GGA-PBEsol gives HfTiNbPd (110) in P4mm, tetragonal (6.9 Å film) an electronic DOS in a window of about ±0.2 eV centered on the Fermi energy of 1.389 states/eV per atom.
GGA-PBEsol gives platinum on the gold site (Pt$_{Au}$) in A15 Ta$_{3}$Au (1 in 8) an electronic DOS in a window of about ±0.4 eV centered on the Fermi energy of 1.081 states/eV per atom.
r²SCAN gives Ti$_{2}$NbRu$_{3}$ (101) in P4/mmm, tetragonal (8.7 Å film) a work function φ of 3.8 eV.
r2SCAN+D3(BJ) predicts that a nanosheet of TiTe in P4/nmm, tetragonal (4 layers) has a mean nearest-neighbour distance of 2.804 angstrom, a distance between the outermost atomic planes of 25.25 angstrom and a mean interlayer d-spacing of 7.051 angstrom.
GGA-PBEsol gives CaFeO$_{2}$Cl (100) in C2/m, monoclinic (9.4 Å film) (remark: not the ground state) a magnetic moment of 0.8 μB/atom.
r²SCAN gives magnesium on the silver site (Mg$_{Ag}$) in Co$_{2}$AgCu$_{2}$ in R$\bar{3}$m, rhombohedral (1 in 7) an electronic DOS in a window of about ±0.4 eV centered on the Fermi energy of 0.544 states/eV per atom, a degree of spin polarisation around E$_{F}$ of -50.55 % and a maximum local spin moment of 1.950 μ_B.
BEEF-vdW gives Ni$_{3}$Cu$_{2}$Al (0001) in P$\bar{3}$m1, trigonal (12.3 Å film) a work function φ of 5.0 eV.
r2SCAN-L gives a neutral interstitial hydrogen atom (H$_{i}$) in CrZrCN in R3m, rhombohedral (28-atom cell) (remark: not the ground state) an electronic DOS in a window of about ±0.4 eV centered on the Fermi energy of 0.284 states/eV per atom, a degree of spin polarisation around E$_{F}$ of 41.30 %, a total spin magnetic moment of the cell of 18.79 μ_B and a maximum local spin moment of 2.639 μ_B.
GGA-PBEsol predicts that Pb$_{4}$Se$_{3}$Te (100) in Imm2, orthorhombic (15.5 Å film) (remark: doubtful) has a surface formation energy of 0.2 J/m2.
PBEsol+D3 predicts that the (100) surface of In2BP3 in I-4m2 (3.7 Å film) has an IP of 4.6 eV.
r²SCAN gives a neutral gallium vacancy defect (v$_{Ga}$) (site 2 of 2) in In$_{2}$GaN$_{3}$ in R3, rhombohedral (24-atom cell) a total spin magnetic moment of the cell of 2.966 μ_B and a maximum local spin moment of 0.675 μ_B.
MACE-MPA-0 (machine-learned potential) predicts that Cd2Hg4Zn6Te3Se9 in Fmm2 has a heat of formation of -0.5 eV/atom.